InGaZnO4 (amorphous, quench rate = 270 K/ps), O atom (bonded to 1 In and 3 Zn; 3.00 Å from the defect) at interstitial H (charge -1; as H on metal; nearest metals Ga at 1.6 Å, Zn at 2.3 Å, Zn at 2.5 Å, In at 3.1 Å and Ga at 3.1 Å) by r²SCAN (remark: not checked against measurements; a learned potential made the glass; usually not the lowest form at this charge; without the cell's charged background, about 0.2 eV higher per unit of positive charge; with the core hole its sign may differ) => initial-state O 1s binding-energy shift (relative to its element's mean in the defect-free film) -0.02 eV, initial-state O 1s binding-energy shift (relative to the same atom without the defect) -0.15 eV
a-In–Ga–Zn–O with cation ratio In:Ga:Zn = 1:3:2, O atom (neighbours Ga at 1.81 Å (which has 3 O), Ga at 1.90 Å (4 O), Zn at 2.09 Å (4 O); 2.7 Å from the defect) at an O vacancy (charge +2; the missing O was bonded to 2 Ga and 1 Zn; nearest metals Ga at 2.3 Å, Zn at 2.7 Å, Ga at 3.2 Å, Ga at 3.4 Å and Zn at 3.5 Å) by r²SCAN (remark: not checked against measurements; a learned potential made the glass; without the cell's charged background, about 0.2 eV higher per unit of positive charge; with the core hole its sign may differ) => initial-state O 1s binding-energy shift (relative to its element's mean in the defect-free film) 0.51 eV, initial-state O 1s binding-energy shift (relative to the same atom without the defect) 0.49 eV
a-In–Ga–Zn–O with cation ratio In:Ga:Zn = 1:1:2, O atom (bonded to 1 In, 1 Ga and 2 Zn; 2.93 Å from the defect) at an O vacancy (charge 0; the missing O was bonded to 1 In, 1 Ga and 2 Zn; nearest metals Zn at 1.8 Å, Ga at 2.1 Å, In at 2.5 Å, Zn at 2.6 Å and Zn at 2.9 Å) by r²SCAN (remark: not checked against measurements; a learned potential made the glass; with the core hole its sign may differ) => initial-state O 1s binding-energy shift (relative to its element's mean in the defect-free film) 0.02 eV, initial-state O 1s binding-energy shift (relative to the same atom without the defect) -0.06 eV
amorphous In-Ga-Zn oxide (In:Ga:Zn = 10:1:1), O atom (bonded to 4 In; 3.14 Å from the defect) at an O vacancy holding two H (charge 0; as two H on metals; the missing O was bonded to 4 In; nearest metals In at 2.1 Å, In at 2.2 Å, In at 2.3 Å, In at 2.3 Å and In at 3.4 Å) by r²SCAN (remark: not checked against measurements; a learned potential made the glass; with the core hole its sign may differ) => initial-state O 1s binding-energy shift (relative to its element's mean in the defect-free film) 0.40 eV, initial-state O 1s binding-energy shift (relative to the same atom without the defect) 0.01 eV
Ga2O3 with an amorphous structure, O atom (bonded to 3 Ga; 2.99 Å from the defect) at an O vacancy holding one H (charge -1; as H on metal; the missing O was bonded to 3 Ga; nearest metals Ga at 1.5 Å, Ga at 1.7 Å, Ga at 2.2 Å, Ga at 2.9 Å and Ga at 3.4 Å) by r²SCAN (remark: not checked against measurements; a learned potential made the glass; metals trap two of the electrons, and in HSE06 such forms are almost never as stable as charge +1; includes a lasting rearrangement of the glass; without the cell's charged background, about 0.2 eV higher per unit of positive charge; with the core hole its sign may differ) => initial-state O 1s binding-energy shift (relative to its element's mean in the defect-free film) 0.16 eV, initial-state O 1s binding-energy shift (relative to the same atom without the defect) -0.17 eV
a-In–Ga–Zn–O with cation ratio In:Ga:Zn = 2:2:1, O atom (bonded to 2 In and 1 Ga; 1.49 Å from the defect) at interstitial H (charge -1; as a hydroxyl; nearest metals In at 2.5 Å, In at 2.7 Å, Ga at 2.8 Å, In at 2.8 Å and In at 2.9 Å) by r²SCAN (remark: not checked against measurements; a learned potential made the glass; metals trap two of the electrons, and in HSE06 such forms are almost never as stable as charge +1; without the cell's charged background, about 0.2 eV higher per unit of positive charge; with the core hole its sign may differ) => initial-state O 1s binding-energy shift (relative to its element's mean in the defect-free film) 0.03 eV, initial-state O 1s binding-energy shift (relative to the same atom without the defect) -0.37 eV
a-In–Ga–Zn–O with cation ratio In:Ga:Zn = 1:3:6, O atom (neighbours Ga at 1.88 Å (which has 5 O), Zn at 2.00 Å (4 O), In at 2.11 Å (5 O); 2.81 Å from the defect) at interstitial H (charge -1; as H on metal; nearest metals Zn at 1.7 Å, In at 1.9 Å, Zn at 2.8 Å, Zn at 2.9 Å and Zn at 3.2 Å) by r²SCAN (remark: not checked against measurements; a learned potential made the glass; usually not the lowest form at this charge; without the cell's charged background, about 0.2 eV higher per unit of positive charge; with the core hole its sign may differ) => initial-state O 1s binding-energy shift (relative to its element's mean in the defect-free film) -0.61 eV, initial-state O 1s binding-energy shift (relative to the same atom without the defect) -0.37 eV
amorphous ternary oxide containing indium and gallium in a mole ratio of 1 to 5, O atom (bonded to 3 Ga; 2.91 Å from the defect) at interstitial H (charge -1; as a hydroxyl; nearest metals Ga at 2.4 Å, Ga at 2.7 Å, In at 2.7 Å, Ga at 2.9 Å and Ga at 3.6 Å) by r²SCAN (remark: not checked against measurements; a learned potential made the glass; metals trap two of the electrons, and in HSE06 such forms are almost never as stable as charge +1; includes a lasting rearrangement of the glass; without the cell's charged background, about 0.2 eV higher per unit of positive charge; with the core hole its sign may differ) => initial-state O 1s binding-energy shift (relative to its element's mean in the defect-free film) -0.52 eV, initial-state O 1s binding-energy shift (relative to the same atom without the defect) -0.33 eV
amorphous In-Ga-Zn oxide (In:Ga:Zn = 3:1:2), O atom (bonded to 2 In and 2 Zn; 3.42 Å from the defect) at an O vacancy holding one H (charge +1; as H on metal; the missing O was bonded to 4 In; nearest metals In at 2.0 Å, In at 2.3 Å, In at 2.4 Å, In at 2.4 Å and In at 3.4 Å) by r²SCAN (remark: not checked against measurements; a learned potential made the glass; the structure isn't a minimum in HSE06; includes a lasting rearrangement of the glass; without the cell's charged background, about 0.2 eV higher per unit of positive charge; with the core hole its sign may differ) => initial-state O 1s binding-energy shift (relative to its element's mean in the defect-free film) 0.34 eV, initial-state O 1s binding-energy shift (relative to the same atom without the defect) 0.13 eV
a-In–Ga–Zn–O with cation ratio In:Ga:Zn = 1:1:4, O atom (bonded to 1 In and 3 Zn; 3.36 Å from the defect) at an O vacancy holding one H (charge -1; as H on metal; the missing O was bonded to 4 Zn; nearest metals Zn at 1.9 Å, Zn at 2.1 Å, Zn at 2.1 Å, Zn at 2.8 Å and Zn at 3.0 Å) by r²SCAN (remark: not checked against measurements; a learned potential made the glass; it may ionize in a larger cell; metals trap two of the electrons, and in HSE06 such forms are almost never as stable as charge +1; without the cell's charged background, about 0.2 eV higher per unit of positive charge; with the core hole its sign may differ) => initial-state O 1s binding-energy shift (relative to its element's mean in the defect-free film) -0.10 eV, initial-state O 1s binding-energy shift (relative to the same atom without the defect) -0.21 eV
a-In–Ga–Zn–O with cation ratio In:Ga:Zn = 2:1:1, O atom (bonded to 2 In and 2 Zn; 2.56 Å from the defect) at an O vacancy holding two H (charge +2; as one H on metal and a hydroxyl; the missing O was bonded to 1 In, 1 Ga and 2 Zn; nearest metals In at 1.8 Å, Zn at 2.0 Å, Zn at 2.2 Å, Ga at 2.4 Å and Zn at 3.6 Å) by r²SCAN (remark: not checked against measurements; a learned potential made the glass; without the cell's charged background, about 0.2 eV higher per unit of positive charge; with the core hole its sign may differ) => initial-state O 1s binding-energy shift (relative to its element's mean in the defect-free film) 0.26 eV, initial-state O 1s binding-energy shift (relative to the same atom without the defect) 0.39 eV
a-In–Ga–Zn–O with cation ratio In:Ga:Zn = 5:1:6, O atom (bonded to 1 In, 1 Ga and 1 Zn; 3.23 Å from the defect) at interstitial H (charge -1; as H on metal; nearest metals Ga at 1.6 Å, Ga at 2.4 Å, Zn at 2.4 Å, Zn at 2.9 Å and In at 3.2 Å) by r²SCAN (remark: not checked against measurements; a learned potential made the glass; usually not the lowest form at this charge; without the cell's charged background, about 0.2 eV higher per unit of positive charge; with the core hole its sign may differ) => initial-state O 1s binding-energy shift (relative to its element's mean in the defect-free film) -0.23 eV, initial-state O 1s binding-energy shift (relative to the same atom without the defect) -0.08 eV
a-In–Ga–Zn–O with cation ratio In:Ga:Zn = 4:2:3, O atom (neighbours Zn at 2.01 Å (which has 5 O), In at 2.11 Å (5 O), In at 2.12 Å (5 O), Ga at 2.15 Å (5 O); 2.77 Å from the defect) at an O vacancy (charge +2; the missing O was bonded to 2 In and 1 Ga; nearest metals In at 2.3 Å, In at 2.3 Å, Ga at 2.4 Å, Zn at 2.6 Å and Zn at 3.4 Å) by r²SCAN (remark: not checked against measurements; a learned potential made the glass; without the cell's charged background, about 0.2 eV higher per unit of positive charge; with the core hole its sign may differ) => initial-state O 1s binding-energy shift (relative to its element's mean in the defect-free film) 0.43 eV, initial-state O 1s binding-energy shift (relative to the same atom without the defect) 0.58 eV
amorphous In-Zn oxide (In:Zn = 5:1), O atom (bonded to 2 In and 2 Zn; 3.70 Å from the defect) at interstitial H (charge +1; as a hydroxyl; nearest metals In at 2.4 Å, Zn at 2.5 Å, In at 2.6 Å, Zn at 2.9 Å and In at 3.2 Å) by r²SCAN (remark: not checked against measurements; a learned potential made the glass; without the cell's charged background, about 0.2 eV higher per unit of positive charge; with the core hole its sign may differ) => initial-state O 1s binding-energy shift (relative to its element's mean in the defect-free film) -0.23 eV, initial-state O 1s binding-energy shift (relative to the same atom without the defect) 0.05 eV
amorphous In-Ga-Zn oxide (In:Ga:Zn = 5:1:3), O atom (bonded to 1 In, 1 Ga and 2 Zn; 3.09 Å from the defect) at an O vacancy (charge 0; the missing O was bonded to 1 Ga and 2 Zn; nearest metals Ga at 1.6 Å, Zn at 1.7 Å, Zn at 1.7 Å, Zn at 3.0 Å and Zn at 3.2 Å) by r²SCAN (remark: not checked against measurements; a learned potential made the glass; with the core hole its sign may differ) => initial-state O 1s binding-energy shift (relative to its element's mean in the defect-free film) -0.09 eV, initial-state O 1s binding-energy shift (relative to the same atom without the defect) -0.01 eV
amorphous In-Ga oxide (In:Ga = 3:1), O atom (bonded to 1 In and 2 Ga; 2.80 Å from the defect) at an O vacancy holding one H (charge +1; as H on metal; the missing O was bonded to 1 In and 2 Ga; nearest metals Ga at 1.7 Å, In at 2.2 Å, Ga at 2.4 Å, Ga at 2.7 Å and Ga at 3.5 Å) by r²SCAN (remark: not checked against measurements; a learned potential made the glass; without the cell's charged background, about 0.2 eV higher per unit of positive charge; with the core hole its sign may differ) => initial-state O 1s binding-energy shift (relative to its element's mean in the defect-free film) 0.36 eV, initial-state O 1s binding-energy shift (relative to the same atom without the defect) 0.24 eV